HSE06-D3(BJ) on r2SCAN+rVV10 geometries gives PtSSe on GaS with the S plane at the interface (S-Pt-Se upward), AbbA CaB stacking (stacking written from the bottom layer up, anion sites capitalized, lattice mismatch fully accommodated by strain) (remark: not checked against measurements) an electrostatic potential step (vacuum above minus below) of 699.9 mV. r2SCAN with HSE06 band edges predicts that Mo_Al in ordered AlSb0.125As0.875 (F-43m) (ordered alloy, 16e site, 3 As + 1 Sb neighbours at a mean 2.49 Å, most favourable growth conditions, Δμ_Mo = -0.16 eV and Δμ_Al = -0.54 eV relative to the elements) (remark: not checked against measurements) has a formation energy with Fermi level at valence band top (charge +3) of 2.34 eV, a formation energy with Fermi level at valence band top (charge +1) of 1.62 eV, a formation energy with Fermi level at valence band top (charge 0) of 2.75 eV, a formation energy with Fermi level at valence band top (charge -1) of 4.72 eV, a formation energy with Fermi level at valence band top (charge -2) of 6.52 eV and a formation energy with Fermi level in mid gap of 2.45 eV.